First-principles data

According to DFT-r2SCAN, NiCu4Al2 (R3m) has a density of states within about 0.2 eV of the Fermi level of 0.374 states/eV per atom. According to rMS-RPBEl, a (100) slab of Ta5Pt (Cmmm) (10.0 Å thick film) has a density of states within about 0.2 eV of the Fermi level of 0.990 states/eV per atom. According to DFT-r2SCAN, a (110) slab of LaY2Cu (P4/mmm) (4.9 Å thick film) has a density of states within about 0.2 eV of the Fermi level of 1.150 states/eV per atom. According to TM, a (110) slab of Mg3Au2In (Pmc21) (4.0 Å thick film) (remark: doubtful) has a density of states within about 0.2 eV of the Fermi level of 0.497 states/eV per atom. At the r²SCAN+rVV10 level, a (110) slab of FePd8 (I4/mmm) (11.6 Å thick film) shows a density of states within about 0.2 eV of the Fermi level of 0.860 states/eV per atom, a spin polarisation near the Fermi level of -40.59 % and a largest spin moment on one atom of 3.635 μB. According to DFT-PBEsol, a (001) slab of LaPtGe2 (Cmcm) (8.8 Å thick film) has a density of states within about 0.2 eV of the Fermi level of 0.507 states/eV per atom. At the r²SCAN+D3(BJ)+SOC level, a (11-20) slab of La2PdAgGe2 (P-6m2) (6.6 Å thick film) shows a density of states within about 0.2 eV of the Fermi level of 0.790 states/eV per atom. According to DFT-PBEsol, a (110) slab of RuCuZn2 (Fm-3m) (4.2 Å thick film) has a density of states within about 0.2 eV of the Fermi level of 0.726 states/eV per atom. According to DFT-PBEsol, a (100) slab of FeCoPd2 (I4/mmm) (7.5 Å thick film) has a density of states within about 0.2 eV of the Fermi level of 0.953 states/eV per atom and a spin polarisation near the Fermi level of -63.98 %. According to DFT (LDA), CrN (P63/mmc) has a density of states within about 0.2 eV of the Fermi level of 0.658 states/eV per atom. According to HISS, the (11-20) surface of SrLaPt2P2 (P-3m1) (4.1 Å film) (remark: doubtful) has a density of states within about 0.2 eV of the Fermi level of 0.281 states/eV per atom. At the HISS level, a (100) slab of ZrNi5B2 (Immm) (8.4 Å thick film) shows a density of states within about 0.2 eV of the Fermi level of 0.258 states/eV per atom. According to r²SCAN+D4, a sheet of CuO2 (R-3m) (1 layer) has a density of states within about 0.2 eV of the Fermi level of 1.540 states/eV per atom. According to DFT (LDA), a (010) slab of CaAg2ZnF8 (C2/m) (10.3 Å thick film) has a density of states within about 0.2 eV of the Fermi level of 0.513 states/eV per atom. At the r²SCAN+SOC level, a (001) slab of Ti3Ta2C4 (C2/m) (6.5 Å thick film) shows a density of states within about 0.2 eV of the Fermi level of 0.647 states/eV per atom. At the DFT-HSE06 level, a (11-20) slab of GdPtP (P-6m2) (4.1 Å thick film) shows a density of states within about 0.2 eV of the Fermi level of 0.215 states/eV per atom, a spin polarisation near the Fermi level of 53.44 % and a largest spin moment on one atom of 7.065 μB. According to DFT (LDA), a (110) slab of Pt3Ag7 (slab thickness ca. 9 Å, Miller indices {111} in the underlying cubic lattice, Au substitution at the outermost Ag positions) has a density of states within about 0.2 eV of the Fermi level of 0.586 states/eV per atom. At the DFT-HSE06 level, the (100) surface of Ba5O4 (I4/m) (8.7 Å film) shows a density of states within about 0.2 eV of the Fermi level of 0.352 states/eV per atom. At the r²SCAN+rVV10 level, a (110) slab of MgNi2Sb (Fm-3m) (10.8 Å thick film) shows a density of states within about 0.2 eV of the Fermi level of 0.519 states/eV per atom. According to DFT-PBEsol, WPt5Zn4 (P4/mmm) has a density of states within about 0.2 eV of the Fermi level of 0.331 states/eV per atom. According to DFT-PBEsol, a (101) slab of Sr4IrAu (P4/mmm) (16.9 Å thick film) has a density of states within about 0.2 eV of the Fermi level of 0.409 states/eV per atom. According to DFT-HSE06, a (001) slab of W4Mo3 (C2/m) (10.4 Å thick film) has a density of states within about 0.2 eV of the Fermi level of 0.614 states/eV per atom. At the HSEsol level, a (110) slab of Sc4PS4 (I4/m) (5.8 Å thick film) shows a density of states within about 0.2 eV of the Fermi level of 0.420 states/eV per atom. According to SCAN+rVV10, a (100) film of V5GaAl2 (about 9 Å thick ({110} on the underlying tetragonal axes)) has a density of states within about 0.2 eV of the Fermi level of 0.796 states/eV per atom.